Calculated properties

According to r2SCAN+rVV10, the reaction Se-Se + HCl → Se-Cl + H-Se of one molecule with one Se-Se bond in a-As2Se3 (average of 2 typical bonds) (remark: barely checked against measurements; a learned potential made the glass; probably about 0.2 eV too low, to judge by coupled cluster on molecules; many such bonds gave no path; at some sites a higher saddle may lie on the way) has a relative TS energy ΔE_TS (w.r.t. the gas-phase reactant and guest-free glass) of 1.21 eV and a reaction barrier measured from the molecule's most stable state beside the bond of 1.45 eV.
According to HSE06-D3(BJ)//r2SCAN+rVV10, the etch step (*Ge)(*GeH)2Ge(NH2) + HCl(g) → (*Ge)(*GeH)GeCl(NH2) + *GeH2 (HCl breaking the Ge-Ge chain bond) on (110) surface of germanium with every outermost atom terminated by a single hydrogen atom (simulation cell of 1.36 nm²) (remark: r2SCAN+rVV10 missed its lab check on barriers; a higher saddle may lie on the way) has a TS energy relative to isolated reactants of 1.44 eV and a reverse activation energy of 0.66 eV.
According to HSE06-D3(BJ)//r2SCAN+rVV10 with a CCSD(T) cluster correction, the etch step (*O)3Si(NH2) + HCl(g) → (*O)2SiCl(NH2) + *OH (HCl breaking the Si-O back bond) on α-cristobalite SiO2(101) with 4.9 NH2 per nm² (1.63 nm² cell) (remark: r2SCAN+rVV10 missed its lab check on barriers; a higher saddle may lie on the way; the surface is metastable, as it has a lower form) has a TS energy relative to isolated reactants of 1.25 eV and a reverse activation energy of 0.37 eV.
According to r2SCAN on r2SCAN+rVV10 geometries, the reaction Ge-Ge + H2S → Ge-SH + H-Ge of one molecule with one Ge-Ge bond in a-GeSe (lowest value found among bonds of this type) (remark: barely checked against measurements; a learned potential made the glass; probably about 0.2 eV too low, to judge by coupled cluster on molecules; includes a lasting rearrangement of the glass) has a relative TS energy ΔE_TS (w.r.t. the gas-phase reactant and guest-free glass) of 1.22 eV.
According to rev-vdW-DF2 on r2SCAN+rVV10 geometries, the reaction Si-CH3 + H2S → Si-SH + CH4 of one molecule with one Si-CH3 bond in organosilicate glass (SiCOH) with one methyl group to each Si (modelled as Si22C22O33H66) (mean over 3 typical bonds) (remark: barely checked against measurements; the glass is a bond-switching model; probably about 0.2 eV too low, to judge by coupled cluster on molecules) has a relative TS energy ΔE_TS (w.r.t. the gas-phase reactant and guest-free glass) of 2.31 eV and a reaction barrier measured from the molecule's most stable state beside the bond of 2.51 eV.
According to r2SCAN+rVV10, the reaction Zn-O + H2O → Zn-OH + H-O of one molecule with one Zn-O bond in a-ZnSnO3 (at one 1.98 Å bond picked for a low product, with the attacked Zn bonded to 5 O, and the leaving O to 2 Zn and 2 Sn at angles of 94°, 102° and 108° to the bond) (remark: barely checked against measurements; a learned potential made the glass; other bonds change too; probably about 0.2 eV too low, to judge by coupled cluster on molecules; the search is unsure in glasses with a metal; the attacked bond doesn't fully break) has a relative TS energy ΔE_TS (w.r.t. the gas-phase reactant and guest-free glass) of 1.00 eV.
According to r2SCAN on r2SCAN+rVV10 geometries, the reaction Si-Si + HBr → Si-Br + H-Si of one molecule with one Si-Si bond in amorphous Si40C44H60 (SiC:H, [H] = 42 at.%) (lowest value found among bonds of this type) (remark: barely checked against measurements; the glass is a bond-switching model; probably about 0.2 eV too low, to judge by coupled cluster on molecules) has a relative TS energy ΔE_TS (w.r.t. the gas-phase reactant and guest-free glass) of 1.61 eV.
According to r2SCAN on r2SCAN+rVV10 geometries, the reaction Al-O + NH3 → Al-NH2 + H-O of one molecule with one Al-O bond in a-Al2SiO5 (at one 1.72 Å bond selected for low transition-state and product energies, attacked Al coordinated by 4 O, leaving O by 2 Al, Al–O–Al angle 169°) (remark: barely checked against measurements; a learned potential made the glass; other bonds change too; probably about 0.2 eV too low, to judge by coupled cluster on molecules; the search is unsure in glasses with a metal; the attacked bond doesn't fully break) has a relative TS energy ΔE_TS (w.r.t. the gas-phase reactant and guest-free glass) of -0.12 eV.
At the rev-vdW-DF2 on r2SCAN+rVV10 geometries level, the reaction Si-O + H2S → Si-SH + H-O of one molecule with one Si-O bond in FSG (SiOF) with 7 at.% F (modeled as Si36F8O68) (at one Si–O–Si linkage of 128°, 1.63 Å breaking bond selected for a low-energy final state, target Si bonded to 4 O, leaving O to 2 Si) (remark: barely checked against measurements; the glass is a bond-switching model; probably about 0.2 eV too low, to judge by coupled cluster on molecules) shows a relative TS energy ΔE_TS (w.r.t. the gas-phase reactant and guest-free glass) of 2.73 eV and a reaction barrier measured from the molecule's most stable state beside the bond of 2.59 eV.
According to r2SCAN on r2SCAN+rVV10 geometries, the reaction Hf-O + H2S → Hf-SH + H-O of one molecule with one Hf-O bond in a-HfO2 (attack on the Hf of one HfO6 unit, at a 2.08 Å bond selected for a low-lying TS and product, leaving O shared by 3 Hf at 106° and 147° to that bond) (remark: barely checked against measurements; a learned potential made the glass; other bonds change too; probably about 0.2 eV too low, to judge by coupled cluster on molecules; the search is unsure in glasses with a metal; the highest of 2 saddles; the attacked bond doesn't fully break; a higher saddle may lie on the way) has a relative TS energy ΔE_TS (w.r.t. the gas-phase reactant and guest-free glass) of 2.02 eV and a reaction barrier measured from the molecule's most stable state beside the bond of 1.20 eV.
According to r2SCAN on r2SCAN+rVV10 geometries, the reaction Ge-S + H2S → Ge-SH + H-S of one molecule with one Ge-S bond in a-GeS2 (attack on Ge bonded to 4 S, cleaving one typical 2.21 Å bond to S that bridges 2 Ge at 98°) (remark: barely checked against measurements; a learned potential made the glass; probably about 0.2 eV too low, to judge by coupled cluster on molecules) has a relative TS energy ΔE_TS (w.r.t. the gas-phase reactant and guest-free glass) of 1.68 eV and a reaction barrier measured from the molecule's most stable state beside the bond of 1.03 eV.
According to PBE0-D3(BJ) on r2SCAN+rVV10 geometries, the reaction Si-N + CH3OH → Si-OCH3 + H-N of one molecule with one Si-N bond in a-Si2N2O (attack at Si bearing 1 O and 3 N, one 1.69 Å bond chosen as representative, leaving N attached to 3 Si with its other bonds 90° and 156° from it) (remark: barely checked against measurements; a learned potential made the glass; probably about 0.2 eV too low, to judge by coupled cluster on molecules; the attacked bond doesn't fully break) has a relative TS energy ΔE_TS (w.r.t. the gas-phase reactant and guest-free glass) of 3.07 eV.